DFT results

Within DD-r²SCAN, a scandium-for-hafnium substitution in ferroelectric orthorhombic hafnium(IV) oxide (minimum-energy configuration at every charge state) (remark: not checked against measurements) is found to have a lowest principal value of the elastic dipole (positive if it expands the crystal) (charge -1, Fermi level at the valence band top) of -0.8 eV, a middle principal value of the elastic dipole (positive if it expands the crystal) (charge -1, Fermi level at the valence band top) of 2.4 eV and a highest principal value of the elastic dipole (positive if it expands the crystal) (charge -1, Fermi level at the valence band top) of 2.9 eV.
4-layer WSe2 with AbA BcB CaC AbA stacking (sites labeled bottom to top, uppercase for anions, carriers induced equally by top and bottom gates, Fermi-Dirac occupations at 300 K, frozen geometry) was studied in r²SCAN+rVV10 (remark: not checked against measurements; rough if the carriers fill a light pocket), where its Fermi level minus the valence band maximum with 3×10¹³ holes per cm² equals -67 meV, its Fermi level minus the valence band maximum with 1×10¹³ holes per cm² equals -14 meV, its Fermi level minus the valence band maximum with 0.3×10¹³ holes per cm² equals 27 meV, its Fermi level minus the conduction band minimum with 0.3×10¹³ electrons per cm² equals -67 meV, its Fermi level minus the conduction band minimum with 1×10¹³ electrons per cm² equals -33 meV and its Fermi level minus the conduction band minimum with 3×10¹³ electrons per cm² equals -1 meV.
Within HSE, Pt on Si's site next to interstitial F in diamond cubic Si [Fd-3m] (charge 0, spin 1/2, about Cs symmetry, nucleus: Si with 4 Si at 2.36 Å, 5.93 Å from the atom with the most spin, mean of 2 alike) (remark: sensitive to the k-mesh) is found to have a net spin on the atom (in its Voronoi cell) of 0.033 electrons, a net s spin on the atom (in its PAW sphere) of 0.003 electrons, a net p spin on the atom (in its PAW sphere) of 0.012 electrons and a net d spin on the atom (in its PAW sphere) of 0.001 electrons.
Within DD-RSH-CAM, an indium-for-hafnium substitution in ordered Hf0.5Zr0.5O2 [P-1, #2] (chemically ordered alloy) (remark: this method missed its lab check) is found to have a highest stable charge of 3 e and a lowest stable charge of -1 e.